{"compound": "In3AlSbPAs2", "space_group": "Cm", "method": "r2SCAN", "average distance from the Al site to its 4 nearest neighbors [Å]": 2.498}